With DFT (r2SCAN), we obtain for BaLaZnRuO6 [I-4] a nearest-neighbour Ru–O distance of 1.96 Å, a nearest-neighbour Zn–O distance of 2.08 Å, a nearest-neighbour La–O distance of 2.49 Å and a nearest-neighbour Ba–O distance of 2.71 Å.
Calculations on BaZnIn [P63/mmc] with DFT (r2SCAN) yield a nearest-neighbour Zn–In distance of 2.88 Å, a nearest-neighbour Ba–In distance of 3.52 Å and a nearest-neighbour Ba–Zn distance of 3.60 Å.
With DFT (r2SCAN), we obtain for Zr2PtZn16 [R3m] a NN Zn–Zn separation of 2.46 Å, a nearest-neighbour Pt–Zn distance of 2.63 Å, a nearest-neighbour Zr–Pt distance of 2.96 Å and a nearest-neighbour Zr–Zn distance of 2.97 Å.
Calculations on YCo2Rh2B4 [P42mc] with DFT (r2SCAN) yield a NN B–B separation of 1.71 Å, a nearest-neighbour Co–B distance of 2.09 Å, a nearest-neighbour Rh–B distance of 2.16 Å and a nearest-neighbour Y–Co distance of 2.85 Å.